| Crystal | Space group | Case | Theory | Result |
|---|---|---|---|---|
| TlRa2SbO6 | Fm-3m | - | DFT (r2SCAN) | field gradient Vzz (Tl) 0.00 ×10²¹ V/m²; field gradient Vzz (Ra) 0.00 ×10²¹ V/m²; field gradient Vzz (Sb) 0.00 ×10²¹ V/m²; field gradient Vzz (O) 13.0 ×10²¹ V/m²; field gradient's asymmetry (O) 0.00; quadrupole coupling size (O) 8.05 MHz |
| LiGdAu2 | P6_3/mmc | - | DFT (r2SCAN) | states at the Fermi level 0.52 per eV per atom |
| MgPdAl2 | Cmcm | - | DFT (r2SCAN) | nearest neighbours (Pd–Al) 2.56 Å; nearest neighbours (Mg–Pd) 2.64 Å |
| HfRuGa | P-62m | 99Ru nuclear gamma resonance (NGR) spectrum | DFT (r2SCAN) | mean isomer shift against Ru metal -0.11 mm/s |